Simulation summary

gaseous GeH2F, name: fluorogermyl radical by binary-encounter-Bethe (BEB) theory on Hartree-Fock orbitals with an ωB97M-V threshold (remark: not checked against measurements) -> electron energy at the peak of the ionization cross section 76 eV